Within DFT (PBEsol), the band of the O-H stretch of OH bonded to two Al (the lower in wavenumber of 2 such; one mode per cell) at the reacting site before the step O-H* + SiMe3(NMe2) → O-SiMe3* + HNMe2 on hydroxylated α-Al2O3(0001), with 15.3 bridging OH per nm² (1.4 nm² cell) (remark: not checked against measurements; rough, from few k-points) is found to have an infrared band strength per cell, summed over the two in-plane axes of 27 km/mol.
Within RPBE//rev-vdW-DF2, CH3CH2I adsorbed on Ir(111) precovered with 1.9 hfac per nm² (1.61 nm² cell, hfac: hexafluoroacetylacetonate) (remark: the same calculation in rev-vdW-DF2 missed its lab check on clean surfaces) is found to have an adsorption energy, with more negative values meaning stronger binding of 0.53 eV.
Within r2SCAN (VASP), Se_Al at the (111) intrinsic stacking fault in Al (space group No. 225) (remark: not checked against measurements; a lower structure may be missing) is found to have a segregation energy at the site closest to the fault plane (negative = bound) of -0.148 eV.
The 16 O atoms (those within 4 Å of the defect) at an O vacancy holding two H (charge 0; as two H on metals; the missing O was bonded to 2 In, 1 Ga and 1 Zn; nearest metals Zn at 1.9 Å, Ga at 2.1 Å, In at 2.5 Å, In at 3.1 Å and In at 3.6 Å) in a-InGaZnO (In:Ga:Zn = 3:2:1) was studied in r2SCAN meta-GGA (remark: not checked against measurements; a learned potential made the glass), where its average initial-state O 1s core-level binding energy shift relative to the same atoms in the defect-free structure equals -0.06 eV.
3C-SiC:In (F-43m, 0.926% of C sites, [In] = 4.5×10²⁰ cm⁻³) (non-SOC calculation, ordered array of neutral impurities, host at its undoped r2SCAN lattice constants) was studied in r2SCAN meta-GGA (remark: not checked against measurements), where its supercell magnetic moment per dopant atom equals 1 μ_B, its local spin moment m_In equals 0.21 μ_B and its spin magnetic moment on the atoms coordinating In equals 0.18 μ_B.
Within RPBE ΔSCF on r2SCAN+rVV10 geometries, a Cl atom (in ClMoO2; bonded to Mo) of the adsorbed product of the step O-H* + MoO2Cl2 → O-MoO2Cl* + HCl on TiN(111), with a full layer of O in the places of the next N, and H on one O in three (coverage 1.08 per nm²) (remark: not checked against measurements; an idealized termination; the product may have lower forms) is found to have a Cl 2p3/2 binding energy shift relative to Cl bonded to Mo in gas-phase MoO2Cl2 (work function of the adsorbate-free surface added) of -4.01 eV.
Within LAK on r2SCAN geometries, a Zn atom (neighbours O at 1.91, 1.97, 1.97 and 2.07 Å; nearest metal In at 2.93 Å; 2.52 Å from the defect) at interstitial H (charge +1; as a hydroxyl; nearest metals Zn at 2.5 Å, Ga at 2.7 Å, In at 2.8 Å, Zn at 2.9 Å and Zn at 3.0 Å) in InGaZnO4 in a low-density amorphous state at 5.53 g/cm³ (remark: such values missed their lab check; a learned potential made the glass) is found to have a QCC C_Q for Zn-67 of 22.6 MHz and an asymmetry parameter of the nuclear quadrupole interaction of 0.43.
Within transition-state theory on r2SCAN+rVV10, the reaction Hf(NMe2)4 → C8H23HfN4* + H* (by C-H scission; Hf(NMe2)4 = tetrakis(dimethylamido)hafnium) at a full inhibitor layer of butylphosphonic acid (bound by BuPO3H2 → PC4H10O3* + ½ H2; 5.4 per nm²), less one molecule per cell, on clean copper (111) surface (lateral cell area 1.48 nm², under 10 Pa of gas) (remark: not checked against measurements; a surface atom is drawn up, over an unknown barrier; from a constrained structure, not a true saddle; the inhibitors move aside, over an unknown barrier; the reference layer relaxed to a lower form; with estimated vibrations) is found to have a log10(A / s⁻¹) for the reaction from the adsorbed state at 250 °C of 9.9 and a log10 of the surface reaction rate constant relative to the adsorbed state, k in s⁻¹, T = 250 °C of -21.4.
Within DD-RSH-CAM + a hydrogenic model with r2SCAN's band mass, fluorine on the oxygen site (FO) in alpha-Ga2O3 (remark: the host's gap may be too wide; this method missed its lab check) is found to have a (0/+) CTL above the VBM of 5.89 eV and a (0/+) CTL below the CBM of 0.02 eV.
Within r2SCAN meta-GGA, Ni solute atom in the Σ9 (221)/[1-10] symmetric tilt GB of face-centred cubic Ag (solute coverage of one atom per 0.76 nm²) (remark: only its sign was checked against measurements) is found to have a Rice-Wang embrittlement energy per solute atom, signed negative for embrittlers and positive for cohesion enhancers, solute at its lowest-energy site on either fracture surface of 0.07 eV and a Δ(2γ_int), solute at its most stable site on either fracture surface of 0.01 J/m^2.
Within r2SCAN+rVV10, the band of the antisymmetric C-H stretch of CH3 bonded to N (the higher in wavenumber of 2 such; 3 modes per cell) at the reacting site after the step Si-H* + Hf(NMe2)4 → Si-Hf(NMe2)3* + HNMe2 on Si0.5Ge0.5(100)-(2×1), with one H on each dimer atom (1.2 nm² cell) (remark: one random arrangement of the alloy; the product may have lower forms) is found to have an intensity-weighted ⟨ν̃_harm⟩ of 3082 cm-1, a 0→1 transition wavenumber (Morse oscillator estimate) of 2951 cm-1 and a harmonic frequency with H replaced by D of 2281 cm-1.
The reaction O-H* + GeH4 → O-GeH3* + H2 on a-SiO2 with a surface OH coverage of 4.1 per nm² (lateral cell area 1.45 nm², under 10 Pa of gas) was studied in transition-state theory on optB88-vdW//r2SCAN+rVV10 (remark: not checked against measurements; one patch of a glass that a learned potential made; the slab has a lower form), where its lg(k_des/s⁻¹) for gaseous product desorption, T = 250 °C equals 12.8.
Within DD-r2SCAN, silver on the magnesium site (AgMg) in MgO (most stable geometry for each charge state) (remark: not checked against measurements) is found to have a diagonal component of the isotropic elastic dipole tensor, P_11 = P_22 = P_33 (charge state -1, E_F at VBM, positive for lattice expansion) of 13.4 eV.
An O atom (in C2H7NOZr; bonded to H and Zr) of the adsorbed product of the step (O)2Zr(NMe2)2* + H2O → (O)2Zr(NMe2)(OH)* + HNMe2 (earlier: Zr(NMe2)4 binds at O-H and loses NMe2 as HNMe2, then the grafted group loses NMe2 as HNMe2 to another O-H) on hydroxylated monoclinic ZrO2(-111) surface (4.5 bridging OH/nm²) (θ = 0.75 nm⁻²) was studied in r2SCAN ΔSCF on r2SCAN+rVV10 geometries (remark: not checked against measurements; the product may have lower forms), where its O 1s XPS peak shift in binding energy, referenced to O with 2 bonded H neighbours in H2O vapour equals -3.81 eV, its initial-state component of the O 1s binding energy shift with respect to O coordinated by 2 H atoms in gaseous H2O equals -0.78 eV and its screening term in ΔE_B(O 1s) relative to O bound to 2 H in H2O(g) equals -3.03 eV.
gaseous ZnCl(NH2) (name: amidochlorozinc) was studied in ωB97M-V without VV10//ωB97X-D3(BJ) (remark: not checked against measurements), where its mean static electronic polarisability equals 7.08 Å³.
wurtzite GaN co-doped with Li (8.33% of cation sites) and Hf (16.7% of cation sites) (fully relaxed Ga36Hf8Li4N48 supercell, one special quasi-random structure) was studied in HSE06 hybrid DFT (remark: not checked against measurements), where its longitudinal wave velocity along the c axis at constant electric displacement equals 6.44 km s⁻¹.
Mo-substituted orthorhombic Pca2_1 ZrO2 (Mo on 12.5% of cation sites) compensated by vacancies on 6.25% of cation sites (zero stress, single Zr26Mo4O64 SQS, lowest-energy unconstrained switching path found, 32 f.u. reversed) was studied in DFT (PBEsol) (remark: not checked against measurements), where its energy barrier for polarization reversal equals 14.3 meV per formula unit.
Within r2SCAN meta-GGA, a vacancy of Si next to interstitial H in diamond cubic Si (space group Fd-3m) (in its lowest form at each charge) is found to have a minimum principal component of the elastic dipole tensor for q = 0 (positive = expansive) of -16.5 eV, an intermediate principal elastic dipole component, charge 0 (sign convention: positive = expansive) of -1.6 eV and a largest eigenvalue of the defect force-dipole tensor at charge 0 (positive when the defect expands the lattice) of 3.5 eV.
CH3CH2CHC adsorbed on Ni(111) was studied in RPBE//rev-vdW-DF2 (remark: the same calculation in rev-vdW-DF2 missed its lab check), where its E_form using CH4 gas and H2 gas as references equals 4.29 eV.
The boron-hydrogen pair (B(Si)–H(i)) in sinoite (Si2N2O) (charge +1, spin 1/2, about C1 symmetry, nucleus: N with 1 B at 1.52 Å and 2 Si at 1.73 to 1.74 Å, 2.57 Å from the atom with the most spin) was studied in HSE06 hybrid DFT, where its smallest-magnitude principal value of the ¹⁴N hyperfine tensor equals -0.54 MHz, its ¹⁴N principal hyperfine coupling constant (middle by magnitude) equals -0.85 MHz, its principal ¹⁴N hyperfine coupling constant of largest magnitude equals 11.9 MHz and its core-polarization contribution to the ¹⁴N isotropic hyperfine coupling constant equals -4.14 MHz.
Within ωB97M-V//ωB97X-D3(BJ), the gas-phase dissociation Ir(EtCp)(cod)⁺ → Ir(cod)⁺ + EtCp (cod: 1,5-cyclooctadiene) (remark: not checked against measurements) is found to have a dissociation energy at 0 K of 4.40 eV.
Within r2SCAN+rVV10, polar orthorhombic (Pca21) ZrO2 with Al on 12.5% of the cation sites and Nb on 12.5% of the cation sites (stress-free, one quasi-random Zr24Al4Nb4O64 cell, single domain, axis 1 the long one and 3 along the polarization as counted from fluorite) is found to have a piezoelectric tensor component e33 at fixed internal coordinates of 0.53 C/m², an ionic contribution to the piezoelectric coefficient e33 of -2.36 C/m² and an elastic constant C33 without internal-strain relaxation of 440 GPa.
Within vdW-DF2, trifluoroacetylacetone (enol) adsorbed on Ru(0001), with a quarter layer of O in hcp hollows (2×2) (coverage 0.99 per nm², intact) (remark: not checked against measurements) is found to have an E_ad (negative values indicate attraction to the surface) of -0.31 eV.
Within PBEsol ΔSCF on r2SCAN geometries, the carbon-hydrogen pair (C(O)–H(i)) in m-HfO2 (charge +1, on the O site with 3 Hf at 2.04 to 2.14 Å, atom: Hf with 6 O at 2.07 to 2.21 Å and 1 C at 2.18 Å, 2.2 Å from the defect) (remark: such values missed their lab check, which had only other elements; the frozen core may make Hf's shifts 10 to 20% too large) is found to have a binding-energy shift of the Hf 4f photoemission peak from its position in the defect-free material of -0.35 eV.